Calculated properties

Task: estimate the r2SCAN result for Sc at the Σ11 (113)[1-10] symmetric tilt grain boundary in fcc Cu (substituting for Cu, 1.18 solute atoms per nm²).
Answer: nearest-neighbour Sc–Cu spacing (minimum) 2.61 Å, Bader charge on the scandium solute 1.55 e and extra boundary-normal displacement of the grains compared with the clean boundary (positive = expansion) 0.09 Å